[DFT (PBEsol)] TiVMo2N2 (Amm2): E_f = -0.84 eV per atom
[r2SCAN meta-GGA] KBaAs (P-62m): E_f = -0.94 eV per atom
[rev-vdW-DF2] ZrW3SSe7 (Cm): E_f = -0.64 eV per atom
[MACE-MPA-0 (machine-learned potential)] Cd3ZnSe3Te (Pmm2): E_f = -0.60 eV per atom
[r²SCAN+D3(BJ)] Ge3S4Te2 (P3m1): E_f = -0.14 eV per atom
[r2SCAN meta-GGA] Sr2Cd3ZnGa4 (P-4m2): E_f = -0.34 eV per atom
[DFT (PBEsol)] Zn6S5Se (R3m): E_f = -0.79 eV per atom
[PET-MAD-S 1.6 (machine-learned potential)] BaRh2P2 (I4/mmm): E_f = -1.11 eV per atom
[PET-OMat-S (machine-learned potential)] Ir3Fe (P6_3/mmc) (remark: not the ground state): E_f = -0.05 eV per atom
[PET-OMat-S (machine-learned potential)] CePdAs2 (P4/nmm): E_f = -0.94 eV per atom
[DFT (PBEsol)] Ga5N2PAs2 (R3m): E_f = -0.16 eV per atom
[r2SCAN meta-GGA] Cs2TlAs (Amm2): E_f = -0.43 eV per atom
[HSE06 hybrid DFT] LaY4 (I4/m): E_f = 0.06 eV per atom
[HSE06 hybrid DFT] LaFe2Sn (P6_3/mmc) (remark: doubtful: it includes the strain energy of another functional's geometry): E_f = 0.04 eV per atom
[r2SCAN meta-GGA] MgGeO3 (P21/m) (remark: doubtful: it includes the strain energy of another functional's geometry): E_f = -2.34 eV per atom [experiment: MgGeO3 (phase not stated): formation enthalpy = -1208.3 kJ/mol, or -2.5046 eV/atom (298 K)]
[SG4] Sn8Ge3Si5 (Pm) (remark: doubtful: it includes the strain energy of another functional's geometry): E_f = 0.12 eV per atom